DFT results

Compound	Space group	Case	Theory	E_vac − E_CBM [eV]
SrRh2O4	Pmmn	(011) surface, ending in half a plane of O over Sr, 2 O and 4 Rh, from the bulk band edges	HSE06 hybrid DFT	1.83
BaSrNF	R3m, no. 160	(11-20) surface, BaSrNF termination above BaSrNF, from the bulk band edges	HSE06 hybrid DFT	-0.38